DFT results

At the non-spin-polarized r²SCAN+rVV10//rev-vdW-DF2 level, SiClF* → SiCl* + F* on the (010) surface of NiSi (remark: the same calculation in rev-vdW-DF2 missed its lab check; these minima needn't be the lowest) shows a forward activation energy from the local minimum immediately preceding the transition state of 0.053 eV and a reverse barrier from the local minimum just after the transition state of 0.838 eV.